With HSE06, we obtain for the Sn_Ga–V_As center in GaAs (charge +1, spin 1/2, about Cs symmetry, nucleus: As with 4 Ga at 2.44 to 2.48 Å, 2.48 Å from the atom with the most spin, mean of 2 alike) (remark: this charge is never the stable one; the isotropic part lacks core polarization; in a test radical the isotropic part was over 25% off the all-electron value) an isotropic ⁷⁵As hyperfine coupling a of 119 MHz and an axial ⁷⁵As hyperfine coupling b (A∥ = a + 2b) of 17.0 MHz.